DFT results

With DFT (r2SCAN), we obtain for the (011) surface of Y2RhCuAs2 [Pmmn] a surface energy of 1.14 J m⁻².

Calculations on the (310) surface of orthorhombic Ba4GeO [Cmcm, orthorhombic] with DFT (r2SCAN) yield a surface energy of 0.30 J m⁻².

Calculations on the (0001) surface of trigonal AlTe [P-3m1, trigonal] with r2SCAN+rVV10 yield a surface energy of 0.11 J m⁻².

With DFT (r2SCAN), we obtain for the (0001) surface of KLiLa4Ge2Te3 [P3m1] a surface energy of 0.21 J m⁻².

Calculations on the (001) surface of tetragonal Li2SrGeTe4 [I-42m, tetragonal] with r2SCAN+rVV10 yield a surface energy of 0.50 J m⁻².

With DFT (r2SCAN), we obtain for the (11-2) surface of monoclinic BaLaMgSbO6 [Pc, monoclinic] a surface energy of 1.31 J m⁻².

Calculations on the (331) surface of cubic NiAlGe [F-43m, cubic] (NSP calculation) with DFT (r2SCAN) yield a surface energy of 1.54 J m⁻².

With DFT (r2SCAN), we obtain for the (10-11) surface of hexagonal BaMgGeO4 [P63, hexagonal] (remark: perhaps lowered by a distortion) a surface energy of 1.20 J m⁻².

With DFT (r2SCAN), we obtain for the (120) surface of orthorhombic CaCdBe(SO4)F4 [Amm2, orthorhombic] a surface energy of 0.47 J m⁻².

With DFT (r2SCAN), we obtain for the (001) surface of tetragonal Hf3Os2Au2 [I4/mmm, tetragonal] a surface energy of 1.45 J m⁻².

With DFT (r2SCAN), we obtain for the (110) surface of orthorhombic Ta2FeOsAl2 [Cmcm, orthorhombic] a surface energy of 2.28 J m⁻².

With DFT (r2SCAN), we obtain for the (001) surface of triclinic TlLa4AlTiTa4O20 [P-1, triclinic] (remark: may be polar) a surface energy of 0.46 J m⁻².

With DFT (r2SCAN), we obtain for the (001) surface of orthorhombic ZrSn2 [Fddd, orthorhombic] a surface energy of 1.31 J m⁻².

Calculations on the (0001) surface of hexagonal ordered Ge0.5Si0.5 [P-6m2, hexagonal] with r2SCAN+rVV10 yield a surface energy of 1.35 J m⁻².

With r2SCAN+rVV10, we obtain for the (001) surface of monoclinic SbTe5 [P2/m, monoclinic] a surface energy of 0.36 J m⁻².

With r2SCAN+rVV10, we obtain for the (110) surface of tetragonal Sr2La5O3N4 [I4/mmm, tetragonal] a surface energy of 0.81 J m⁻².

Calculations on the (112) surface of tetragonal UCoGa5 [P4/mmm, tetragonal] with DFT (r2SCAN) yield a surface energy of 1.42 J m⁻².

Calculations on the (001) surface of tetragonal BiAuCl4 [P4122, tetragonal] with DFT (r2SCAN) yield a surface energy of 0.03 J m⁻².

Calculations on the (20-21) surface of Hf2InN [P63/mmc] with DFT (r2SCAN) yield a surface energy of 1.63 J m⁻².

Calculations on the (111) surface of cubic AcSn3 [Pm-3m, cubic] with DFT (r2SCAN) yield a surface energy of 0.48 J m⁻².

With DFT (r2SCAN), we obtain for the (101) surface of orthorhombic ordered Mg0.5Zn0.5As2 [P2221, orthorhombic] a surface energy of 0.59 J m⁻².

With DFT (r2SCAN), we obtain for the (312) surface of tetragonal In4GaSbAs4 [I-4, tetragonal] a surface energy of 0.55 J m⁻².

With DFT (r2SCAN), we obtain for the (21-30) surface of hexagonal LiC2 [P6/mmm, hexagonal] (remark: perhaps lowered by a distortion) a surface energy of 0.26 J m⁻².

With DFT (r2SCAN), we obtain for the (11-26) surface of rhombohedral LiAgCl2 [R-3m, rhombohedral] a surface energy of 0.27 J m⁻².